DFT results

GGA-PBEsol run on substitutional Ti on the Al site at the Σ3 (111)[1-10] symmetric tilt grain boundary of CsCl-type RhAl, one solute atom per 0.61 nm² (remark: not checked against measurements; the fracture surfaces are metastable) finished: change in Griffith work of interfacial separation per solute atom (Rice-Wang, negative if embrittling), solute at the energetically preferred site on either fracture surface = -0.46 eV
r²SCAN run on Ru at the Σ19 (116)[1-10] symmetric tilt grain boundary in bcc Mo, one solute atom per 0.61 nm² (remark: only its sign was checked against measurements) finished: Rice-Wang change in work of separation per solute atom, solute left in its as-cleaved position (negative if embrittling) = 0.10 eV, change in ideal work of separation per area, solute remaining where cleavage leaves it = 0.03 J m-2
r²SCAN run on S occupying Mo sites at the coincidence-lattice interface of tetragonal MoSi2(110) against Ta-terminated TaN(0001) (WC structure), one solute atom per 0.71 nm², matched at 4:9 surface cells, rotated by 0.1°, TaN strained by 2.8% and 2.5% (remark: this method missed its lab check; an idealized interface, with no sites tried inside the TaN; the host has moments that may be an artifact; the conductor would break within itself first) finished: effect of solute on work of separation, per solute atom, Rice-Wang (positive = cohesion-enhancing, negative = embrittling), MoSi2-side fracture surface carrying the solute = -3.01 eV, change in work of separation per unit area, solute on the MoSi2 fracture surface = -0.68 J m-2
RPBE run on (131) twin boundary of C54 TiSi2 with an interstitial H atom, one solute atom per 0.73 nm², with a the shortest axis and c the longest (remark: not checked against measurements) finished: change in Griffith work of interfacial separation per solute atom (Rice-Wang, negative if embrittling), solute at the energetically preferred site on either fracture surface = -0.48 eV
r²SCAN run on O at the (10-12)[1-210] symmetric tilt grain boundary in hcp Ti, one solute atom per 0.81 nm² (remark: only its sign was checked against measurements; the host has moments that may be an artifact) finished: Rice-Wang change in work of separation per solute atom, solute left in its as-cleaved position (negative if embrittling) = 0.47 eV, change in ideal work of separation per area, solute remaining where cleavage leaves it = 0.09 J m-2
r²SCAN run on Co at the Mo/β-Si3N4 coincidence phase boundary, (110) plane of Mo against (0001) plane of β-Si3N4, one solute atom per 1.05 nm², matched at 15:2 surface cells, rotated by 19.5°, Si3N4 strained by 3.6% and 1.5% (remark: this method missed its lab check; an idealized interface, with no sites tried inside the Si3N4; includes a transfer of charge that parted faces wouldn't have) finished: effect of solute on work of separation, per solute atom, Rice-Wang (positive = cohesion-enhancing, negative = embrittling), Si3N4-side fracture surface carrying the solute = 0.16 eV, change in work of separation per unit area, solute on the Si3N4 fracture surface = 0.02 J m-2
GGA-PBEsol run on interstitial F at the coincidence interface of Al3Sc(111) with Ta-terminated WC-type TaN(0001), one solute atom per 0.87 nm², matched at 1:4 surface cells, rotated by 0°, TaN strained by -1.6% and -1.6% (remark: the same calculation in r2SCAN missed its lab check; an idealized interface, with no sites tried inside the TaN; the conductor would break within itself first) finished: effect of solute on work of separation, per solute atom, Rice-Wang (positive = cohesion-enhancing, negative = embrittling), TaN-side fracture surface carrying the solute = -2.62 eV
r²SCAN run on O at the coincidence interface of Rh(111) with bcc Ta(110), one solute atom per 0.75 nm², matched at 6:5 surface cells, rotated by 19.5°, Ta strained by -0.4% and -2.4% (remark: this method missed its lab check; an idealized interface, with no sites tried inside the Ta; the host has moments that may be an artifact; the conductor would break within itself first) finished: Δ(2γ_int) per solute atom in the Rice-Wang model, solute on the Ta fracture surface (negative = embrittling) = -1.57 eV, change in ideal work of separation per area, solute remaining on the Ta surface = -0.34 J m-2
GGA-PBEsol run on interstitial H at the (112)[1-10] symmetric tilt grain boundary in C11b MoSi2, one solute atom per 0.82 nm² (remark: not checked against measurements) finished: Rice-Wang change in work of separation per solute atom, solute left in its as-cleaved position (negative if embrittling) = -0.36 eV
RPBE run on interstitial C at the coincidence interface of Si-terminated CoSi2(111) with N-terminated wurtzite AlN(000-1), one solute atom per 1.10 nm², matched at 9:13 surface cells, rotated by 13.9°, AlN strained by 0.7% and 0.7% (remark: the same calculation in r2SCAN missed its lab check; an idealized interface, with no sites tried inside the AlN; the conductor would break within itself first; includes a transfer of charge that parted faces wouldn't have) finished: effect of solute on work of separation, per solute atom, Rice-Wang (positive = cohesion-enhancing, negative = embrittling), AlN-side fracture surface carrying the solute = -2.22 eV
GGA-PBEsol run on substitutional P on the Al site at the Σ3 (112)[1-10] symmetric tilt grain boundary of CsCl-type RuAl, one solute atom per 0.87 nm² (remark: not checked against measurements) finished: change in Griffith work of interfacial separation per solute atom (Rice-Wang, negative if embrittling), solute at the energetically preferred site on either fracture surface = -0.79 eV
RPBE run on boron at the (11-23)[1-100] symmetric tilt grain boundary in hcp ruthenium, one solute atom per 0.83 nm² (remark: only its sign in r2SCAN was checked against measurements) finished: change in Griffith work of interfacial separation per solute atom (Rice-Wang, negative if embrittling), solute at the energetically preferred site on either fracture surface = 0.21 eV
RPBE run on N segregant at the Ti-terminated Ru(0001)/TiN(111) coincidence interface, one solute atom per 1.01 nm², matched at 16:13 surface cells, rotated by 13.9°, TiN strained by 0.3% and 0.3% (remark: the same calculation in r2SCAN missed its lab check; an idealized interface, with no sites tried inside the TiN; the conductor would break within itself first) finished: effect of solute on work of separation, per solute atom, Rice-Wang (positive = cohesion-enhancing, negative = embrittling), TiN-side fracture surface carrying the solute = -1.59 eV
r²SCAN run on interstitial H at the coincidence interface of Si-terminated CoSi2(111) with bcc Ta(110), one solute atom per 1.22 nm², matched at 5:8 surface cells, rotated by 24.7°, Ta strained by 0.5% and -1.5% (remark: this method missed its lab check; an idealized interface, with no sites tried inside the Ta; the conductor would break within itself first) finished: Δ(2γ_int) per solute atom in the Rice-Wang model, solute on the Ta fracture surface (negative = embrittling) = -0.75 eV, change in ideal work of separation per area, solute remaining on the Ta surface = -0.10 J m-2
GGA-PBEsol run on Ag impurity at the Σ5 (310)[001] symmetric tilt grain boundary in face-centered cubic Cu, one solute atom per 0.81 nm² (remark: only its sign in r2SCAN was checked against measurements) finished: change in Griffith work of interfacial separation per solute atom (Rice-Wang, negative if embrittling), solute at the energetically preferred site on either fracture surface = -0.01 eV
r²SCAN run on B substituting for Si at the Σ5 (310)[001] symmetric tilt grain boundary in fluorite NiSi2, one solute atom per 0.92 nm² (remark: not checked against measurements; the fracture surfaces are metastable; the cut leaves faces that lie above the crystal's plain ones) finished: Rice-Wang change in work of separation per solute atom, solute left in its as-cleaved position (negative if embrittling) = 0.41 eV, change in ideal work of separation per area, solute remaining where cleavage leaves it = 0.07 J m-2, ΔE_seg,surf vs substitutional site in bulk NiSi2, as-cleaved solute position, negative if bound = -0.57 eV
GGA-PBEsol run on interstitial C at the (114)[1-10] symmetric tilt grain boundary in C11b WSi2, one solute atom per 0.82 nm² (remark: not checked against measurements) finished: change in Griffith work of interfacial separation per solute atom (Rice-Wang, negative if embrittling), solute at the energetically preferred site on either fracture surface = -1.44 eV
RPBE run on interstitial N at the coincidence interface of RuAl(110) with N-terminated TiN(111), one solute atom per 1.64 nm², matched at 13:21 surface cells, rotated by 11.3°, TiN strained by 1.7% and -1.2% (remark: the same calculation in r2SCAN missed its lab check; an idealized interface, with no sites tried inside the TiN) finished: effect of solute on work of separation, per solute atom, Rice-Wang (positive = cohesion-enhancing, negative = embrittling), RuAl-side fracture surface carrying the solute = -1.36 eV
RPBE run on S impurity at the Σ5 (210)[001] symmetric tilt grain boundary in face-centered cubic Ir, one solute atom per 0.83 nm² (remark: only its sign in r2SCAN was checked against measurements; the fracture surfaces are metastable) finished: change in Griffith work of interfacial separation per solute atom (Rice-Wang, negative if embrittling), solute at the energetically preferred site on either fracture surface = -3.37 eV
r²SCAN run on Mn segregated to the coincidence interface between Mo(110) and body-centered cubic Ta(110), one solute atom per 0.63 nm², matched at 9:8 surface cells, rotated by 19.5°, Ta strained by 1.1% and 1.1% (remark: this method missed its lab check; an idealized interface, with no sites tried inside the Ta; an atom of the conductor has entered the other material) finished: Δ(2γ_int) per solute atom in the Rice-Wang model, solute on the Mo fracture surface (negative = embrittling) = -1.00 eV, change in ideal work of separation per area, solute remaining on the Mo surface = -0.25 J m-2
RPBE run on substitutional Zr on the Al site at the Σ3 (111)[1-10] symmetric tilt grain boundary of CsCl-type NiAl, one solute atom per 0.57 nm² (remark: not checked against measurements) finished: change in Griffith work of interfacial separation per solute atom (Rice-Wang, negative if embrittling), solute at the energetically preferred site on either fracture surface = 0.01 eV
RPBE run on H at the coincidence interface of Al(111) with Al2-terminated α-Al2O3(0001), one solute atom per 0.83 nm², matched at 3:1 surface cells, rotated by 30°, Al2O3 strained by 2.8% and 2.8% (remark: the same calculation in r2SCAN missed its lab check; an idealized interface, with no sites tried inside the Al2O3; the interface's composition is only metastable; the fracture surfaces are metastable; the conductor would break within itself first) finished: Δ(2γ_int) per solute atom in the Rice-Wang model, solute on the Al fracture surface (negative = embrittling) = 0.08 eV
RPBE run on C at the coincidence interface of Ru(0001) with bcc Ta(110), one solute atom per 0.76 nm², matched at 6:5 surface cells, rotated by 19.5°, Ta strained by 0.2% and -1.8% (remark: the same calculation in r2SCAN missed its lab check; an idealized interface, with no sites tried inside the Ta; the conductor would break within itself first) finished: Δ(2γ_int) per solute atom in the Rice-Wang model, solute on the Ta fracture surface (negative = embrittling) = -1.04 eV
RPBE run on H-segregated Cu(111)/Ti(0001) coincidence interface, one solute atom per 0.66 nm², matched at 4:3 surface cells, rotated by 30°, Ti strained by -0.6% and -0.6% (remark: the same calculation in r2SCAN missed its lab check; an idealized interface, with no sites tried inside the Ti; the conductor would break within itself first) finished: Δ(2γ_int) per solute atom in the Rice-Wang model, solute on the Ti fracture surface (negative = embrittling) = -0.66 eV
GGA-PBEsol run on interstitial H at the coincidence interface of B20 CoSi(001) with Ta-terminated WC-type TaN(0001), one solute atom per 1.54 nm², matched at 8:21 surface cells, rotated by 0°, TaN strained by -0.5% and -1.5% (remark: the same calculation in r2SCAN missed its lab check; an idealized interface, with no sites tried inside the TaN; the interface was relaxed in a higher electronic state; the conductor would break within itself first) finished: effect of solute on work of separation, per solute atom, Rice-Wang (positive = cohesion-enhancing, negative = embrittling), CoSi-side fracture surface carrying the solute = -0.18 eV
r²SCAN run on interstitially dissolved B at the (110) twin boundary in NiSi of MnP type, one solute atom per 0.68 nm² (remark: not checked against measurements; the fracture surfaces are metastable) finished: change in Griffith work of interfacial separation per solute atom (Rice-Wang, negative if embrittling), solute at the energetically preferred site on either fracture surface = -1.62 eV, areal change in separation energy caused by the solute, for the most favorable site on either fracture surface = -0.38 J m-2, E_seg^FS (interstitial in bulk NiSi → lowest-energy site on either fracture surface, negative = bound) = -2.07 eV
RPBE run on interfacial C at coincident Ru(0001)/w-AlN(000-1) (N-terminated), one solute atom per 0.76 nm², matched at 4:3 surface cells, rotated by 30°, AlN strained by 0.5% and 0.5% (remark: the same calculation in r2SCAN missed its lab check; an idealized interface, with no sites tried inside the AlN) finished: Δ(2γ_int) per solute atom in the Rice-Wang model, solute on the Ru fracture surface (negative = embrittling) = -0.97 eV
GGA-PBEsol run on O at the Ir(111)/TaN(0001) coincidence interface with Ta-terminated WC-type TaN, one solute atom per 1.02 nm², matched at 16:13 surface cells, rotated by 13.9°, TaN strained by 2.7% and 2.7% (remark: the same calculation in r2SCAN missed its lab check; an idealized interface, with no sites tried inside the TaN; the conductor would break within itself first) finished: Δ(2γ_int) per solute atom in the Rice-Wang model, solute on the Ir fracture surface (negative = embrittling) = 0.49 eV
RPBE run on Cl substituting for Si at the metastable form of the coincidence interface of Si-terminated NiSi2(111) with O-terminated α-quartz SiO2(0001), one solute atom per 0.88 nm², matched at 7:4 surface cells, rotated by 19.1°, SiO2 strained by 2.4% and 2.4% (remark: the same calculation in r2SCAN missed its lab check; an idealized interface, with no sites tried inside the SiO2; the partner has distorted; the clean interface may be only metastable; the conductor would break within itself first; the fracture surfaces are metastable; the bare oxygen-rich face may have a lower form) finished: effect of solute on work of separation, per solute atom, Rice-Wang (positive = cohesion-enhancing, negative = embrittling), NiSi2-side fracture surface carrying the solute = -1.55 eV
RPBE run on interstitial C at the Σ3 (112)[1-10] symmetric tilt grain boundary in fluorite CoSi2, one solute atom per 1.04 nm² (remark: not checked against measurements; the fracture surfaces are metastable) finished: Rice-Wang change in work of separation per solute atom, solute left in its as-cleaved position (negative if embrittling) = -0.12 eV
RPBE run on B segregated to the coincidence interface between Mo(110) and Si-terminated 3C-SiC(111), one solute atom per 0.84 nm², matched at 6:5 surface cells, rotated by 19.5°, SiC strained by 2.3% and 0.2% (remark: the same calculation in r2SCAN missed its lab check; an idealized interface, with no sites tried inside the SiC) finished: Δ(2γ_int) per solute atom in the Rice-Wang model, solute on the Mo fracture surface (negative = embrittling) = -0.49 eV
r²SCAN run on interfacial H at coincident Cu(111)/w-AlN(0001) (Al-terminated), one solute atom per 0.72 nm², matched at 13:9 surface cells, rotated by 13.9°, AlN strained by -2.2% and -2.2% (remark: this method missed its lab check; an idealized interface, with no sites tried inside the AlN; the conductor would break within itself first; includes a transfer of charge that parted faces wouldn't have) finished: effect of solute on work of separation, per solute atom, Rice-Wang (positive = cohesion-enhancing, negative = embrittling), AlN-side fracture surface carrying the solute = -1.05 eV, change in work of separation per unit area, solute on the AlN fracture surface = -0.23 J m-2